Calculated properties

## zinc-blende boron monophosphide, As_i center, q = -1, n_def = 1 × 10²⁰ cm⁻³, no scattering by free carriers
PBEsol (partly with r²SCAN force constants) + T-matrix and Boltzmann transport results
remark: the same calculation in r2SCAN missed its lab check on dopants that give free carriers; from a small supercell, whose images affect the defect strongly
phonon heat conductivity at a temperature of 200 K: 198 W/m-K
phonon heat conductivity at a temperature of 400 K: 99.5 W/m-K
phonon heat conductivity at a temperature of 600 K: 72.4 W/m-K

## RuAl(110)/w-AlN(0001)/RuAl(110) heterostructure under short-circuit boundary conditions, 8 cation layers, CsCl-type RuAl pseudomorphic to the film, single ferroelectric domain, abrupt junctions
PBEsol on r²SCAN+rVV10 geometries results
remark: the same calculation in r2SCAN+rVV10 missed its lab check; the electrode is strained by up to 6.2%; an electrode reconstructed; includes any change in the interface's bonding
change in electron barrier height on polarisation reversal (pointing away from the electrode minus towards it): -0.29 eV

## aqueous cleavage of the Si-N bond of Si(OPO(OH)2)(OH)2-NHSiH3 (a cluster model of nitride in phosphoric acid) by HF2⁻, associative attack at 1 molar etchant, with 3 more water molecules included explicitly
ωB97M-V/SMD//B3LYP-D4 results
remark: this method missed its lab check
G_rel of the reactant complex (RC) at 25 °C, with the infinitely separated reactants set to zero: -23.8 kJ mol⁻¹
Gibbs free energy of the first transition state (Si-F bond formation and H transfer) relative to the separated reactants at 25 °C: -0.7 kJ mol⁻¹
G_rel of the 1st intermediate (adduct, T = 25 °C, referenced to separated reactants): -34.3 kJ mol⁻¹
relative Gibbs energy of TS2 (3 H transfers, 25 °C, separated reactants = 0): -2.5 kJ mol⁻¹
relative Gibbs energy of the adduct INT2 (25 °C, separated reactants as zero): -49.1 kJ mol⁻¹
relative Gibbs energy of TS3 (Si-N scission, 25 °C, separated reactants = 0): -34.5 kJ mol⁻¹

## gaseous ScCp3⁺, doublet, cation of: tris(cyclopentadienyl)scandium
ωB97X-D3(BJ) results
charge on the Sc atom from Hirshfeld population analysis (HPA): 0.41 e
net charge on each Cp ligand from Hirshfeld population analysis: 0.20 e
Hirshfeld spin population ρ_spin(Sc): -0.07
Hirshfeld spin population on each cyclopentadienyl ligand: 0.36

## tin-doped phosphorene, tin on the phosphorus site, free-standing monolayer
rev-vdW-DF2 results
remark: the same atoms are lower as another defect; such values missed their lab check
donor level (0/+1) above Ev: -0.75 eV
donor level (0/+1) below Ec: 1.54 eV
(+1/0) charge transition level relative to the vacuum level: -5.91 eV

## one Cl atom filling a single Si vacancy 2.1 Å beneath the Sc-terminated (010) facet of ScSi, axes c < a < b
BEEF-vdW on rescaled rev-vdW-DF2 geometries results
remark: the same calculation in rev-vdW-DF2 missed its lab check on pure metals; run without spin, though it may be magnetic
E_f(Cl_Si) vs. HCl(g) − 0.5 H2(g) and solid Si: 0.88 eV

## the reaction SiH2F* → SiH2* + F* on Si-terminated tetragonal MoSi2(112)
RPBE//rev-vdW-DF2 results
remark: not checked against measurements
reaction energy at infinite separation of the adsorbed species: -0.30 eV

## bare Ge(100), with buckled dimers (p(2×2)), F atom (bonded to Ge of the surface; one of 3 alike) of reacted ClF3 (split into Cl (on Ge) and 3 × F (on Ge)), coverage 0.78 per nm²
r²SCAN on r²SCAN+rVV10 geometries results
remark: other products may be lower
Q_Bader of F (ground state): -0.70 e
Bader charge of F with the core hole (hole charge included): 0.01 e
Bader electrons gained by the adsorbate upon core-hole creation (overestimates the charge transfer): 0.24
max–min spread in initial-state F 1s chemical shifts among like atoms: 0.07 eV

## Pca2₁ Hf0.5Zr0.5O2 with 6.25% Gd on cation sites and 3.12% F on anion sites, mechanically free, single Hf15Zr15Gd2O62F2 SQS, monodomain, long axis as 1, polarization as 3, sign of P taken from the fluorite reference
r2SCAN meta-GGA results
remark: not checked against measurements
elastic modulus C11: 352 GPa
elastic modulus C22: 386 GPa
elastic modulus C33: 380 GPa
elastic modulus C23: 128 GPa
elastic modulus C13: 105 GPa
elastic modulus C12: 138 GPa

## aqueous [As(H2PO4)(OH)2] complex, trigonal pyramidal, singlet, ligand bound by 1 phosphoryl O, protonated at phosphoryl O ×2; ligand, in any protonation state: phosphate
B3LYP-D4/C-PCM with no outer waters results
highest vibrational wavenumber in the harmonic approximation: 3744 cm⁻¹

## HCOOH(a) → HCOO(a) + H(a) on the Mo(110) surface with a preadsorbed chlorine density of 5.3 atoms/nm², lateral cell area: 1.12 nm²
harmonic transition-state theory on r²SCAN+rVV10//rev-vdW-DF2 results
remark: the same calculation in rev-vdW-DF2 missed its lab check on clean surfaces' barriers; the layer rearranges into a higher form than its reference, and a lower one may exist; the barrier may be too high, as the path starts above the reactants' lowest state
lg(k_fwd/s⁻¹) at 200 °C: 8.1
lg(k_fwd/s⁻¹) at 300 °C: 9.2
lg(k_fwd/s⁻¹) at 400 °C: 10.0
common logarithm of the rate constant of the back reaction in s⁻¹ per site, at 300 °C and unit coverages: -3.8

## non-crystalline In–Ga–Zn oxide with [In]:[Ga]:[Zn] = 1:2:1, O atom (bonded to 2 Ga and 1 Zn; 2.67 Å from the defect) at an O vacancy holding one H (charge +1; as H on metal; the missing O was bonded to 1 In, 2 Ga and 1 Zn; nearest metals Ga at 1.8 Å, In at 2.0 Å, Ga at 2.5 Å, Zn at 2.6 Å and Ga at 3.7 Å)
LAK on r²SCAN geometries results
remark: such values missed their lab check; a learned potential made the glass
¹⁷O QCC (C_Q): 4.74 MHz

## gaseous RhOI, name: iodooxorhodium
PBE0-D3(BJ)//ωB97X-D3(BJ) results
remark: not checked against measurements; a ground state's spin is unsure
ionization energy (adiabatic): 9.08 eV

## non-crystalline In2O3, O atom (bonded to 4 In; 3.74 Å from the defect) at interstitial H (charge +1; as a hydroxyl; nearest metals In at 2.9 Å, In at 2.9 Å, In at 2.9 Å, In at 3.1 Å and In at 3.1 Å)
r2SCAN meta-GGA results
remark: not checked against measurements; a learned potential made the glass; without the cell's charged background, about 0.2 eV higher per unit of positive charge; with the core hole its sign may differ
initial-state chemical shift of the O 1s binding energy from its mean in the defect-free film: 0.12 eV
ΔEB(O 1s, initial state) with respect to the same site in the defect-free cell: 0.08 eV

## CaF2-type cobalt disilicide, S_Si center
DFT (PBEsol) results
remark: not checked against measurements
Ω_rel: -0.1 Å3
strain derivative of the formation energy under tensile biaxial strain in the (001) plane: 1 meV/%
strain derivative of the defect formation energy under uniaxial tension along [100]: 0 meV/%

## aqueous cleavage of the Si-Si bond of SiH2-SiH2 in the ring SiH2(SiH2)3 (a cluster model of amorphous silicon) by water, direct mechanism in pure water, no adduct, 3 extra explicit H2O
LC-ωPBE-D3(BJ)/SMD//B3LYP-D4 results
remark: this method missed its lab check
G_rel of the reactant complex (RC) at 25 °C, with the infinitely separated reactants set to zero: 20.9 kJ mol⁻¹
first-step activation free energy measured from the separated reactants (Si–O formation with Si–Si scission and H transfer, 25 °C): 105.7 kJ mol⁻¹
Gibbs free energy change from the separated reactants to the bond-cleaved intermediate bearing a new group on the central atom at 25 °C: 69.7 kJ mol⁻¹
relative Gibbs energy of TS2 (2 H transfers, 25 °C, separated reactants = 0): 67.7 kJ mol⁻¹
relative Gibbs energy of the post-reaction complex (25 °C, separated reactants as zero): -90.0 kJ mol⁻¹